First-principles data

gaseous AlH3(thf) (name: trihydrido(tetrahydrofuran)aluminium) was studied in binary-encounter-Bethe (BEB) theory on Hartree-Fock orbitals with an ωB97M-V threshold (remark: not checked against measurements), where its total ionization cross section at an incident electron energy of 70 eV equals 15.1 Å², its total ionization cross section at an incident electron energy of 100 eV equals 14.6 Å², its total ionization cross section at an incident electron energy of 200 eV equals 11.5 Å², its total ionization cross section at an incident electron energy of 500 eV equals 6.72 Å² and its total ionization cross section at an incident electron energy of 1000 eV equals 4.07 Å².
Within binary-encounter-Bethe (BEB) theory on Hartree-Fock orbitals with an ωB97M-V threshold, gaseous MnI(CO)3 (name: tricarbonyliodomanganese) (remark: not checked against measurements; its ionization threshold is unsure; Hartree-Fock's electronic state may differ from DFT's; a ground state's spin is unsure) is found to have a total ionization cross section at an incident electron energy of 70 eV of 15.2 Å², a total ionization cross section at an incident electron energy of 100 eV of 15.1 Å², a total ionization cross section at an incident electron energy of 200 eV of 12.6 Å², a total ionization cross section at an incident electron energy of 500 eV of 7.80 Å² and a total ionization cross section at an incident electron energy of 1000 eV of 4.85 Å².
Within binary-encounter-Bethe (BEB) theory on Hartree-Fock orbitals with an ωB97M-V threshold, gaseous SbH (name: antimony monohydride) (remark: not checked against measurements) is found to have a total ionization cross section at an incident electron energy of 70 eV of 5.58 Å², a total ionization cross section at an incident electron energy of 100 eV of 4.94 Å², a total ionization cross section at an incident electron energy of 200 eV of 3.44 Å², a total ionization cross section at an incident electron energy of 500 eV of 1.83 Å² and a total ionization cross section at an incident electron energy of 1000 eV of 1.06 Å².
Within binary-encounter-Bethe (BEB) theory on Hartree-Fock orbitals with an ωB97M-V threshold, gaseous MoO2(NH2)2 (name: diamidodioxomolybdenum) (remark: not checked against measurements; Hartree-Fock's electronic state may differ from DFT's) is found to have a total ionization cross section at an incident electron energy of 70 eV of 11.0 Å², a total ionization cross section at an incident electron energy of 100 eV of 11.1 Å², a total ionization cross section at an incident electron energy of 200 eV of 9.46 Å², a total ionization cross section at an incident electron energy of 500 eV of 5.86 Å² and a total ionization cross section at an incident electron energy of 1000 eV of 3.63 Å².
Within binary-encounter-Bethe (BEB) theory on Hartree-Fock orbitals with an ωB97M-V threshold, gaseous SiF2(SH) (name: difluoro(sulfanyl)silicon) (remark: not checked against measurements) is found to have a total ionization cross section at an incident electron energy of 70 eV of 7.80 Å², a total ionization cross section at an incident electron energy of 100 eV of 7.77 Å², a total ionization cross section at an incident electron energy of 200 eV of 6.41 Å², a total ionization cross section at an incident electron energy of 500 eV of 3.91 Å² and a total ionization cross section at an incident electron energy of 1000 eV of 2.41 Å².
Within binary-encounter-Bethe (BEB) theory on Hartree-Fock orbitals with an ωB97M-V threshold, gaseous Co(SiH3)(CO) (name: carbonyl(silyl)cobalt) (remark: not checked against measurements; its ionization threshold is unsure; Hartree-Fock's electronic state may differ from DFT's) is found to have a total ionization cross section at an incident electron energy of 70 eV of 10.5 Å², a total ionization cross section at an incident electron energy of 100 eV of 10.3 Å², a total ionization cross section at an incident electron energy of 200 eV of 8.43 Å², a total ionization cross section at an incident electron energy of 500 eV of 5.24 Å² and a total ionization cross section at an incident electron energy of 1000 eV of 3.29 Å².
gaseous GaCl2(SMe) (name: dichloro(methanethiolato)gallium) was studied in binary-encounter-Bethe (BEB) theory on Hartree-Fock orbitals with an ωB97M-V threshold (remark: not checked against measurements), where its total ionization cross section at an incident electron energy of 70 eV equals 14.8 Å², its total ionization cross section at an incident electron energy of 100 eV equals 14.2 Å², its total ionization cross section at an incident electron energy of 200 eV equals 11.2 Å², its total ionization cross section at an incident electron energy of 500 eV equals 6.63 Å² and its total ionization cross section at an incident electron energy of 1000 eV equals 4.07 Å².
gaseous RuCl2(CO)3 (name: tricarbonyldichlororuthenium) was studied in binary-encounter-Bethe (BEB) theory on Hartree-Fock orbitals with an ωB97M-V threshold (remark: not checked against measurements; Hartree-Fock's electronic state may differ from DFT's), where its total ionization cross section at an incident electron energy of 70 eV equals 17.6 Å², its total ionization cross section at an incident electron energy of 100 eV equals 17.7 Å², its total ionization cross section at an incident electron energy of 200 eV equals 14.6 Å², its total ionization cross section at an incident electron energy of 500 eV equals 8.91 Å² and its total ionization cross section at an incident electron energy of 1000 eV equals 5.49 Å².